| crystal | space group | system | method | remark | surface energy σ [J m-2] |
|---|---|---|---|---|---|
| intermetallic Rh3NiGa2(110) surface | P4/mmm | 6.3-Å-thick slab | PBEsol | - | 1.84 |
| intermetallic Ag5Al6(001) surface | C2/m | 13.3-Å-thick slab | HSE06 | doubtful: it includes the strain energy of another functional's geometry | 1.16 |